DFT results

HoFe2SiC (space group Cmcm, #63) by GGA-PBE => heat of formation -0.5 eV atom⁻¹
CuZr (space group Cmcm, #63) by GGA-PBEsol => heat of formation -0.1 eV atom⁻¹
ordered PtSn0.5Si0.5 (space group Pmn21, #31) by PET-MAD-S 1.6 (machine-learned potential) => heat of formation -0.6 eV atom⁻¹
CdZnMnO4 (space group P4122) by PBE+U => heat of formation -1.7 eV atom⁻¹
ordered Hf0.75Ti0.25O2 (space group Amm2, #38) by SCAN (remark: doubtful: it includes the strain energy of another functional's geometry) => heat of formation -3.7 eV atom⁻¹
Re4Se5Te3 (space group P3m1) by PBE+D3(BJ) => heat of formation 0.0 eV atom⁻¹
Ni2SiO4 spinel, ferromagnetically ordered by r²SCAN (remark: doubtful: it includes the strain energy of another functional's geometry) => heat of formation -2.0 eV atom⁻¹; vs observed: Ni2SiO4 (spinel, Fd-3m): formation enthalpy = -328 kcal/mol (298 K)
Ba2LaSbO6 (space group R-3) by GGA-PBEsol => heat of formation -2.7 eV atom⁻¹